Computed values

Compound & Method & Separation work [J m-2] & Shortest distance across the interface [Å] & Interface dipole potential step ΔV [eV] \\
\hline
F-43m NbRuSb(110) on Fm-3m MnS(100) & r2SCAN+rVV10 & 1.40 & 2.52 & 0.306 \\
Pa-3 ZnSe2(110) on I41/amd HfSiO4(101) & r2SCAN+rVV10 & 0.592 & 2.80 & -0.338 \\